Simulation summary

We ran PBEsol on a neutral B vacancy (site 1 of 2) in HfZr2MoB8 (space group Pmmm) (24-atom cell) and found that its mean radial shift ⟨Δr⟩ of the defect's first neighbours (negative if inward) is 0.046 Å and its displacement d_max of the most displaced host atom is 0.063 Å.

We ran PBEsol on the (110) surface of CuNi (space group P4/mmm) (5.3 Å film) and found that its magnetization M is 0.32 μB per atom.

When Pb4Sb (space group P-1) is calculated with PBE, the lattice parameter along the a axis is 3.666 Å, the lattice parameter b is 6.292 Å and the c-axis length is 7.333 Å.

When V_Si (q = 0) (4-fold site) in PdRuSi4 (space group R-3m, no. 166) (24-atom cell) is calculated with r2SCAN, the mean radial shift ⟨Δr⟩ of the defect's first neighbours (negative if inward) is 0.013 Å and the displacement d_max of the most displaced host atom is 0.510 Å.

When Zn5S3Te2(100) surface (space group C2, no. 5) (4.5 Å film) is calculated with r2SCAN, the ionization energy is 6.16 eV.

We ran PBEsol on Co_Ru in NiRu2 (space group P-3m1, no. 164) (5.56% Co) and found that its lattice parameter along the a axis is 2.619 Å, its c-axis length is 6.283 Å, its average of the 12 shortest interatomic distances from the doping site is 2.583 Å and its relative variation of the volume per atom is -1.027 %.

We ran PBEsol on a neutral Ag vacancy in AgCuGa2Se4 (space group I-4) (32-atom cell, from the pure elements) and found that its defect formation energy is 0.48 eV.

When RbCsSiBrI5(010) surface (space group Imm2, no. 44) (11.9 Å film) is calculated with HSE06@PBE, the CBM depth below vacuum is 5.00 eV.